First-principles data

Formula & Symmetry & Method & Remark & Energy relative to the fluorite phase [meV/atom] \\
\hline
VO2 & #141 & optB86b-vdW & doubtful: it includes the strain energy of another functional's geometry & -236.4 \\